Calculated properties

Compound; Case; Theory; Shortest nonbonded distance from adsorbate F to surface F [Å]; Largest change in S-F bond length on adsorption [Å]
SF6 precursor or reactant on a fluorinated α-Al2O3(0001) surface with 15.3 bridging fluorine atoms per nm²; undissociated, 0.73 molecules/nm²; r²SCAN+rVV10; 2.93; -0.001